monoclinic gallium(III) oxide, As atom occupying a Ga lattice site, 6-fold O-coordinated Ga site, mean distance 2.00 Å, total magnetic moment 1 μB for q = +1 and 0 μB for q = 0, metastable configuration for q = +1
functional: r²SCAN
remark: one charge is never the lowest (negative U); the host also self-traps holes; such values missed their lab check
luminescence band width at 0 K for capture of a hole by the defect with charge 0: 0.53 eV

rocksalt MgO with 1 Nb_Mg and 3 Li_Mg per 16 f.u., lowest arrangement found, stress-free, space group Fmm2, pseudocubic axes a ≤ b ≤ c
functional: GGA-PBEsol
remark: the same calculation in r2SCAN+rVV10 missed its lab check
soft phonon frequency for polarization along a: 250 cm⁻¹
soft TO mode frequency for E ∥ b: 221 cm⁻¹
polar soft-mode frequency ω_SM along c: 221 cm⁻¹
fraction of the a-axis ionic permittivity due to the soft mode: 0.13
fractional soft-mode contribution to ε_ion along b: 0.12
Δε_soft/ε_ion along c: 0.12